Computed values

Within hybrid DFT (HSE06), Ca2TaO3 in C2/m is found to have a formation energy of -2.27 eV per atom. monoclinic Sr2N2Cl in C2/c was studied in r2SCAN+D3(BJ)-ATM, where its formation energy equals -1.44 eV per atom. trigonal Rb2LaAgI6 in P-3m1 was studied in DFT (r2SCAN), where its formation energy equals -1.58 eV per atom. hexagonal Ti6CSb2 in P-62m was studied in DFT (r2SCAN), where its formation energy equals -0.54 eV per atom. MoCu in Pmma was studied in r2SCAN+rVV10 (remark: doubtful: it includes the strain energy of another functional's geometry), where its formation energy equals 0.26 eV per atom. NaTlSe2 in R3m was studied in DFT (PBEsol), where its formation energy equals -0.49 eV per atom. Within SG4, tetragonal Pd5In7 in I4mm is found to have a formation energy of -0.45 eV per atom. RbNaMgCl4 in I4mm was studied in DFT (r2SCAN), where its formation energy equals -2.11 eV per atom. monoclinic Bi3AsS2Se4 in Cm was studied in HSE06+D3(BJ), where its formation energy equals -0.35 eV per atom. Ti2MoSn in Cmcm was studied in DFT (PBEsol), where its formation energy equals -0.39 eV per atom. TaCoNiCu in Pmmm was studied in mBEEF, where its formation energy equals -0.01 eV per atom. NaBaAgGeSe4 in I-4 was studied in DFT (r2SCAN), where its formation energy equals -1.08 eV per atom. tetragonal SrHfCuAs2 in I-4m2 was studied in DFT (r2SCAN), where its formation energy equals -0.88 eV per atom. tetragonal MgIn2Se4 in I-42m was studied in DFT (r2SCAN), where its formation energy equals -0.92 eV per atom. Within RPA@r2SCAN, tetragonal HfZrZnGa in I-4m2 is found to have a formation energy of -0.36 eV per atom. Within DFT (r2SCAN), CsRbCaClI3 in Imm2 is found to have a formation energy of -2.09 eV per atom.